First-principles data

Q: What does DFT (PBE) give for GeBiGaSe<sub>4</sub> (I-4m2)?
A: The volume is 25.5 Å³/atom.

Q: What does B3LYP give for NbTaAl<sub>2</sub>O<sub>8</sub> (C2)?
A: The calculated band gap is 4.64 eV.

Task: estimate the HSE06 hybrid DFT result for a 2D form of Zr<sub>2</sub>N<sub>2</sub>ClBr (remark: doubtful).
Answer: electron affinity 4.53 eV

Q: What does PET-OMat-S (machine-learned potential) give for Ni<sub>9</sub>Fe<sub>2</sub>Mn (P4/mmm) (-0.8% biaxial strain in the (001) plane)?
A: The energy relative to the unstrained cell is 1.061 meV/atom and the mean in-plane stress, positive in tension is -1.937 GPa.

Q: What does SevenNet-0 (machine-learned potential) give for Co<sub>2</sub>TaTi (Pmm2)?
A: The volume is 13.9 Å³/atom.

Task: estimate the DFT (PBEsol) result for TaCrO<sub>4</sub> (Cmcm) (remark: doubtful: it includes the strain energy of another functional's geometry).
Answer: formation energy -2.49 eV/atom

Task: estimate the PET-OMat-S (machine-learned potential) result for CuRu (Pm-3m).
Answer: volume 12.9 Å³/atom

Q: What does vdW-DF-C09 give for RuReV<sub>2</sub> (Fm-3m) (remark: doubtful)?
A: The mean Fermi velocity is 3.080 10⁵ m/s.